First-principles data

Compound	Symmetry	System	Theory	Remark	Result
Mg4 O6 Sn1 Zn1	No. 10	at 2 GPa	SevenNet-l3i5 (machine-learned potential)	-	volume 10.8 Å³ per atom
Hf1 Nb1 O6 Sr2	No. 123	-	AM05	-	density of states within about 0.2 eV of the Fermi level 0.227 states/eV per atom
Mo2 S5 Se3 W2	-	sheet, +3.6% uniaxial strain in its plane, at right angles to a shortest lattice vector	DFT (LDA)	doubtful	ionization energy 5.51 eV
Mn1 S3 Sb1	No. 148	-2.4% biaxial strain in the (0001) plane	rVV10	-	strain normal to the (0001) plane 2.108 %
Nb2 S3 Se1	-	sheet	rSCAN	-	density of states within about 0.2 eV of the Fermi level 0.782 states/eV per atom
Ga1 In3 P4	No. 160	-2.4% biaxial strain in the (0001) plane	PBEsol+D3(BJ)	-	hole mass (harmonic mean over directions) 0.177 m_e; energy relative to the unstrained cell 13.04 meV/atom; mean in-plane stress, positive in tension -3.783 GPa
Na2SeO	P31m	-	DFT-PBE	-	volume 20.2 Å³ per atom
Sr3HfTiO7	I4mm	+2.4% biaxial strain in the (001) plane, other dimensions held	DFT-PBEsol	-	energy relative to the unstrained cell 16.06 meV/atom; mean in-plane stress, positive in tension 7.558 GPa
Co1 Cu1 Pt1 Ti1	No. 47	-	EAM (force field)	doubtful: it relaxed to a cell whose proportions differ from the given one's by over 8%	volume 13.4 Å³ per atom
Ca3 Cl2 Cu2 O4	No. 139	-0.5% biaxial strain in the (001) plane	TPSS	doubtful	density of states within about 0.4 eV of the Fermi level 0.142 states/eV per atom
Al4 S1 Se2 Te1	No. 156	-0.8% uniaxial strain along [1-100]	DFT (LDA)	-	electron effective mass 0.45 electron masses
Bi1 Sb1 Se1 Te2	-	sheet, +3% biaxial strain in its plane	r²SCAN+D3(BJ)	doubtful	electron affinity 4.94 eV